We ran r2SCAN on Al4Pt2Fe [R-3m, rhombohedral] and found that its Pt-site Vzz is 5.49 ×10²¹ V/m² and its asymmetry parameter of the electric field gradient at Pt is 0.32.
When KGeICl2 [P21/m, monoclinic] is calculated with r2SCAN+rVV10 shifted to the HSE06 gap, the Abbe coefficient is 7.1.
When GaIn12Ca3 [P4/mmm, tetragonal] is calculated with r2SCAN, the E_hull is 60 meV atom⁻¹.
We ran r2SCAN with HSE06 band edges on Re on Mo's site in LiInMo3O8 [P3m1] (remark: further charges may be stable) and found that its donor level (0/1+) above Ev is 1.60 eV and its donor level (0/1+) below Ec is 1.08 eV.
When the point defect V(Sn) (q = 0) in SnZn2Sc [P4/mmm, tetragonal] (tin-rich environment) is calculated with r2SCAN (remark: ends as Zn on Sn's site beside a vacancy of Zn), the Δμ_tot is 0.0 μB.
We ran r2SCAN on AlAu2Y [P63/mmc, hexagonal] and found that its Au-site Vzz is 4.11 ×10²¹ V/m², its asymmetry parameter of the electric field gradient at Au is 0.00, its absolute value of the nuclear quadrupole coupling constant of gold is 54.4 MHz and its highest Au NQR frequency is 27.2 MHz.
We ran r2SCAN + SOC on Pd6MnNb [P4/mmm, tetragonal] and found that its MCA constant is -0.13 MJ/m³ and its magnetocrystalline anisotropy energy is -0.10 meV per magnetic atom.
We ran r2SCAN + SOC on YCo3B2 [P6/mmm] and found that its yttrium orbital moment m_orb for S ∥ c is -0.001 μB, its cobalt orbital moment m_orb for S ∥ c is 0.021 μB and its μ_orb of Y (spins ∥ [120]) is -0.002 μB.
We ran r2SCAN on Pb2NaIO6 [P21/c, monoclinic] and found that its rms displacement of I along the a axis at 298 K is 0.076 angstrom, its b-axis RMS displacement of I at 298 K is 0.072 angstrom, its rms thermal displacement of I atoms parallel to c at 298 K is 0.073 angstrom, its rms displacement of O along the a axis at 298 K is 0.121 angstrom, its b-axis RMS displacement of O at 298 K is 0.119 angstrom and its rms thermal displacement of O atoms parallel to c at 298 K is 0.121 angstrom.
When FeMn2S4 [Imma, orthorhombic] is calculated with r2SCAN + SOC, the MCA constant is 0.16 MJ/m³, the magnetocrystalline anisotropy energy is 0.042 meV per magnetic atom, the magnetic anisotropy field HK is 1.1 T, the magnetic hardness parameter κ is 1.23 and the theoretical (BH)_max is 26 kJ/m³.
When the point defect H(i) in Ba2OTe [P4/nmm, tetragonal] (growth conditions giving the lowest defect formation energy) is calculated with r2SCAN+rVV10 with HSE06 band edges, the E_form (EF at midgap) is 0.31 eV.
We ran r2SCAN+rVV10 on AuNaK4P2 [P63/mmc, hexagonal] and found that its absolute value of the nuclear quadrupole coupling constant of gold is 805 MHz and its highest Au NQR frequency is 402 MHz.
When electrons in TiCu2S3 [C2/m, monoclinic] is calculated with r2SCAN + SOC (remark: The undoped crystal's own electrons and holes change the coefficient by 10 μV/K or more up to 10¹⁹ per cm³ at 600 K and up to 10²⁰ at 900 K, and the second set's often at heavier doping and lower temperature too. Those values, of which some even have their sign reversed, hang on the gap, and on giving electrons and holes the same relaxation time. r2SCAN usually makes a gap too narrow), the S at carrier concentration 1e+18 cm⁻³ and T = 900 K is 16 μV K⁻¹ and the S at carrier concentration 1e+19 cm⁻³ and T = 900 K is -21 μV K⁻¹.
When lead fluorobromide (001) [P4/nmm] with a calcium oxide (100) [Fm-3m] overlayer is calculated with r2SCAN+rVV10 with HSE06 band edges (remark: this method missed its lab check), the conduction band discontinuity ΔEc (positive if higher in CaO) is 4.54 eV.
We ran r2SCAN on the 193Ir Mössbauer spectrum of Al3Ir2NiHfSc2 [Amm2, orthorhombic] and found that its Ir Mössbauer ΔEQ is 4.92 mm/s, its Ir-site Vzz is 31.8 ×10²¹ V/m² and its asymmetry parameter of the electric field gradient at Ir is 0.14.
We ran r2SCAN+rVV10 with HSE06 band edges on Bi2GeO5 (100) [Cmc21] with a titanium dioxide (112) [I41/amd] overlayer (remark: this method missed its lab check) and found that its conduction band discontinuity ΔEc (positive if higher in TiO2) is 0.33 eV.
When CoF3 [P3121] is calculated with r2SCAN+U shifted to the HSE06 gap, the direct absorption onset at α = 1 μm⁻¹ is 4.32 eV, the theoretical offset of the absorption onset above the band gap is 0.04 eV, the direct absorption onset at α = 10 μm⁻¹ is 4.72 eV, the optical absorption coefficient for vertical transitions at a wavelength of 589 nm is 0.00 per μm and the limiting efficiency of a 0.5-micrometre-thick solar cell based on the direct absorption spectrum is 0.0 %.
We ran r2SCAN on IrAg2O5 [C2/c, monoclinic] and found that its asymmetry parameter of the electric field gradient at Ag is 0.32, its Ir-site Vzz is 15.7 ×10²¹ V/m², its asymmetry parameter of the electric field gradient at Ir is 0.49, its absolute value of the nuclear quadrupole coupling constant of iridium is 310 MHz and its highest Ir NQR frequency is 161 MHz.
When K2CuAuBr6 [I4/mmm] is calculated with r2SCAN+rVV10 shifted to the HSE06 gap, the optical absorption coefficient for vertical transitions at a wavelength of 589 nm is 35 per μm.
We ran r2SCAN on PtPdGe2 [P-3m1, trigonal] and found that its Pt-site Vzz is -13.1 ×10²¹ V/m² and its asymmetry parameter of the electric field gradient at Pt is 0.00.
We ran r2SCAN + SOC on Ti5MnFe6 [Immm] and found that its MCA constant is 0.20 MJ/m³, its magnetocrystalline anisotropy energy is 0.029 meV per magnetic atom, its magnetic anisotropy field HK is 0.85 T, its magnetic hardness parameter κ is 0.84 and its theoretical (BH)_max is 72 kJ/m³.
We ran r2SCAN on the 197Au Mössbauer spectrum of ZnAuAg6 [Amm2, orthorhombic] and found that its Au Mössbauer ΔEQ is 0.32 mm/s, its Au-site Vzz is 2.99 ×10²¹ V/m² and its asymmetry parameter of the electric field gradient at Au is 0.01.
When FePd2 [P-3m1] is calculated with r2SCAN + SOC, the MCA constant is 0.19 MJ/m³, the magnetocrystalline anisotropy energy is 0.050 meV per magnetic atom, the magnetic anisotropy field HK is 0.45 T, the magnetic hardness parameter κ is 0.46 and the theoretical (BH)_max is 215 kJ/m³.
When ZnIrY2 [Amm2, orthorhombic] is calculated with r2SCAN, the Ir-site Vzz is 16.2 ×10²¹ V/m², the asymmetry parameter of the electric field gradient at Ir is 0.15, the absolute value of the nuclear quadrupole coupling constant of iridium is 320 MHz and the highest Ir NQR frequency is 160 MHz.
We ran r2SCAN + SOC on CrZrP [Pnma, orthorhombic] and found that its MCA constant is 0.049 MJ/m³ and its magnetocrystalline anisotropy energy is 0.014 meV per magnetic atom.
We ran r2SCAN with HSE06 band edges on Ta on Y's site in M-YTaO4 [C2/c] and found that its acceptor level (1-/0) below Ec is 0.48 eV.
When AuSb2As [Pmm2, orthorhombic] is calculated with r2SCAN, the Au-site Vzz is 6.65 ×10²¹ V/m², the asymmetry parameter of the electric field gradient at Au is 0.07, the absolute value of the nuclear quadrupole coupling constant of gold is 87.9 MHz and the highest Au NQR frequency is 44.0 MHz.
When holes in VAgBaS4 [P21/m, monoclinic] is calculated with HSE06 + SOC, the maximum PF/τ at 600 K is 28 ×10¹⁰ W/(m K² s) and the maximum PF/τ at 900 K is 37 ×10¹⁰ W/(m K² s).
We ran r2SCAN+rVV10 with HSE06 band edges on the palladium (100)/single-layer bismuth oxyiodide contact (remark: this method failed a lab check: a barrier's change between two contacts, against spectra) and found that its barrier height ΦBn is -0.344 eV.
We ran r2SCAN+rVV10 shifted to the HSE06 gap on Rb2AgAuCl6 [I4/mmm] and found that its optical constant n at 589 nm is 1.49.
We ran r2SCAN+U shifted to the HSE06 gap on AgZnNi2F8 [C2/m] and found that its direct absorption onset at α = 10 μm⁻¹ is 3.17 eV.
We ran r2SCAN on SnCuYSe3 [P21/m, monoclinic] and found that its rms thermal displacement of Y atoms parallel to c at 298 K is 0.110 angstrom.